According to r2SCAN, MnRuAl (Cmmm, no. 65) has a calculated density of 7.53 g/cm³, an energy above the convex hull of competing phases of 7 meV per atom, a cohesive energy of the solid of 4.89 eV/atom and a Fermi-level density of states of 0.42 per eV per atom.
At the r2SCAN+rVV10 level, SrGa2Te4 (I-4, no. 82) shows a calculated density of 5.15 g/cm³ and a cohesive energy of the solid of 3.39 eV/atom.
According to rev-vdW-DF2, LaYTe3 (R3m, no. 160) has a calculated density of 5.54 g/cm³.
According to r2SCAN+D4, C6H6NBr3 (P21/m) has a calculated density of 2.48 g/cm³ and an energy above the convex hull of competing phases of 183 meV per atom.
At the r2SCAN level, CaEu2H4Br2 (I4/mmm) shows a calculated density of 5.08 g/cm³, an energy above the convex hull of competing phases of 14 meV per atom and a cohesive energy of the solid of 3.30 eV/atom.
According to r2SCAN+rVV10, Zn2MnGa2N5 (P1, no. 1) has a calculated density of 5.87 g/cm³, an energy above the convex hull of competing phases of 69 meV per atom and a cohesive energy of the solid of 4.06 eV/atom.
At the r2SCAN+rVV10 level, HfGeTe4 (Cmc21) shows a calculated density of 7.10 g/cm³, an energy above the convex hull of competing phases of -20 meV per atom and a cohesive energy of the solid of 3.99 eV/atom. In experiments on HfGeTe4 (Cmc21), the density is 7.35 g/cm³ (orthorhombic, 113 K, X-ray density).
According to r2SCAN+rVV10, Si2(CN2)N2 (Aea2) has a calculated density of 2.25 g/cm³, an energy above the convex hull of competing phases of 101 meV per atom and a cohesive energy of the solid of 6.02 eV/atom.
At the r2SCAN level, L10 VIr shows a calculated density of 14.71 g/cm³, a cohesive energy of the solid of 6.46 eV/atom and a Fermi-level density of states of 0.784 per eV per atom.
According to PBE, CsAl(SeO3)2 (P63mc, no. 186) has a calculated density of 3.79 g/cm³, an energy above the convex hull of competing phases of -16 meV per atom and a cohesive energy of the solid of 4.36 eV/atom.
At the r2SCAN level, zinc blende silver bromide shows a calculated density of 5.12 g/cm³ and a cohesive energy of the solid of 2.52 eV/atom. As measured, AgBr (Fm-3m) has a density of 6.47 g/cm³ (single crystal, 293 K) and a cohesive energy of 2.55 eV per atom.
According to r2SCAN, BaAlBO4 (P21/c, no. 14) has a calculated density of 4.51 g/cm³, an energy above the convex hull of competing phases of 32 meV per atom and a cohesive energy of the solid of 6.39 eV/atom.
According to PBE, Nd3Mg (Pm-3m) has a calculated density of 5.91 g/cm³, an energy above the convex hull of competing phases of 45 meV per atom and a Fermi-level density of states of 1.28 per eV per atom.
At the r2SCAN+U level, tetragonal V2O(PO4) shows a calculated density of 3.92 g/cm³, an energy above the convex hull of competing phases of -39 meV per atom and a Fermi-level density of states of 0.06 per eV per atom.
According to r2SCAN+U, RbMnO2 (C2/c) has a calculated density of 3.32 g/cm³.
At the r2SCAN+U level, NaNiMnO4 (P21/m, no. 11) shows a calculated density of 4.21 g/cm³ and an energy above the convex hull of competing phases of 18 meV per atom.
According to r2SCAN, CsRbPt (Pnma, no. 62) has a calculated density of 6.03 g/cm³ and a cohesive energy of the solid of 2.45 eV/atom.
At the r2SCAN level, CsIr2Ge2 (I4/mmm, no. 139) shows a calculated density of 8.80 g/cm³, a cohesive energy of the solid of 4.85 eV/atom and a Fermi-level density of states of 0.541 per eV per atom.
According to r2SCAN, Sr2Zn2ZrN4 (R-3m, no. 166) has a calculated density of 6.05 g/cm³, an energy above the convex hull of competing phases of 21 meV per atom and a cohesive energy of the solid of 4.40 eV/atom.
At the r2SCAN+rVV10 level, AgRuO3 (R-3c, no. 167) shows a calculated density of 6.82 g/cm³, an energy above the convex hull of competing phases of -5 meV per atom and a cohesive energy of the solid of 4.51 eV/atom.
According to r2SCAN, YNi4B (P6/mmm, no. 191) has a calculated density of 7.62 g/cm³, an energy above the convex hull of competing phases of -30 meV per atom, a cohesive energy of the solid of 5.28 eV/atom and a Fermi-level density of states of 0.38 per eV per atom.
According to r2SCAN+U, inverse spinel nickel aluminate (Imma, no. 74) has a calculated density of 4.43 g/cm³ and an energy above the convex hull of competing phases of 60 meV per atom. In the lab, NiAl2O4 (spinel, Fd-3m) shows a density of 4.52 g/cm³ (X-ray density).
According to r2SCAN, Sr2Mn3O8 (R-3m) has a calculated density of 4.75 g/cm³, an energy above the convex hull of competing phases of 90 meV per atom and a cohesive energy of the solid of 5.17 eV/atom.
According to r2SCAN+rVV10, Rb2SnO2 (P212121, no. 19) has a calculated density of 4.53 g/cm³, an energy above the convex hull of competing phases of -13 meV per atom and a cohesive energy of the solid of 3.73 eV/atom.
At the r2SCAN level, NaCo4S5 (P-6m2) shows a calculated density of 4.34 g/cm³, a cohesive energy of the solid of 4.05 eV/atom and a Fermi-level density of states of 0.194 per eV per atom.
According to r2SCAN+rVV10, CsMg4Bi3 (Cmcm) has a calculated density of 5.44 g/cm³, an energy above the convex hull of competing phases of 21 meV per atom and a cohesive energy of the solid of 2.43 eV/atom.
According to r2SCAN+D4, Si2I3Br2 (P-1, no. 2) has a calculated density of 3.60 g/cm³.
According to PBE, SbBO3 (R3) has a calculated density of 1.75 g/cm³, an energy above the convex hull of competing phases of 23 meV per atom and a cohesive energy of the solid of 5.49 eV/atom.
At the r2SCAN level, CuNiGa4S8 (P1, no. 1) shows a calculated density of 3.82 g/cm³ and a cohesive energy of the solid of 3.77 eV/atom.
At the r2SCAN+rVV10 level, Nb8MoSe (C2/m) shows a calculated density of 8.69 g/cm³, an energy above the convex hull of competing phases of 66 meV per atom, a cohesive energy of the solid of 6.43 eV/atom and a Fermi-level density of states of 0.91 per eV per atom.
At the r2SCAN level, Ba4InNbO8 (Cmmm, no. 65) shows a calculated density of 6.34 g/cm³, an energy above the convex hull of competing phases of -34 meV per atom and a cohesive energy of the solid of 5.73 eV/atom.
At the r2SCAN level, calcium azide (Ca(N3)2) (P-1, no. 2) shows a calculated density of 1.63 g/cm³ and a cohesive energy of the solid of 4.54 eV/atom. In experiments on Ca(N3)2 (Fddd), the density is 2.2 g/cm³.